DFT results

| Crystal | Case | Method | Remark | Optical permittivity perpendicular to c | Optical permittivity along c |
|---|---|---|---|---|---|
| wurtzite AlN with Be on 4.17% of the cation sites and Ti on 4.17% of the cation sites | stress-free, one quasi-random Al44Be2Ti2N48 cell | DFT-HSE06 | the same calculation in r2SCAN+rVV10 missed its lab check | 4.29 | 4.50 |
| wurtzite GaN with 4.17% Ca and 4.17% Sn on the cation sublattice | no applied stress, one SQS realization with cell contents Ga44Ca2Sn2N48 | DFT-PBEsol | the same calculation in r2SCAN+rVV10 missed its lab check | 6.04 | 6.22 |
| wurtzite Zn0.67Mg0.33O doped with Ge (4.17% of cation sites), charge-compensated by cation vacancies (4.17% of cation sites) | no applied stress, one SQS realization with cell contents Zn28Mg16Ge2O48 | DFT-HSE06 | the same calculation in r2SCAN+rVV10 missed its lab check | 3.26 | 3.31 |
| wurtzite GaN with 16.7% Sr and 16.7% Sn on the cation sublattice | no applied stress, one SQS realization with cell contents Ga32Sr8Sn8N48 | r2SCAN+rVV10 | this method missed its lab check; the gap is narrow, which makes responses unsure | 6.39 | 6.53 |
| wurtzite AlN with Sr on 12.5% of the cation sites and Hf on 12.5% of the cation sites | stress-free, one quasi-random Al36Sr6Hf6N48 cell | DFT-PBEsol | the same calculation in r2SCAN+rVV10 missed its lab check | 5.42 | 5.62 |
| wurtzite ZnO with Na on 8.33% of the cation sites and compensating vacancies on 4.17% of the O sites | stress-free, one quasi-random Zn44Na4O46 cell | DFT (LDA) | the same calculation in r2SCAN+rVV10 missed its lab check | 5.00 | 5.07 |
| wurtzite GaN with Zn on 12.5% of the cation sites and Ge on 12.5% of the cation sites | stress-free, one quasi-random Ga36Zn6Ge6N48 cell | DFT-PBEsol | the same calculation in r2SCAN+rVV10 missed its lab check | 6.20 | 6.43 |
| wurtzite ZnO with Cd on 8.33% of the cation sites | (0001) film at -1% biaxial strain, one quasi-random Zn44Cd4O48 cell | DFT-PBEsol | the same calculation in r2SCAN+rVV10 missed its lab check; the gap is narrow, which makes responses unsure | 5.69 | 5.74 |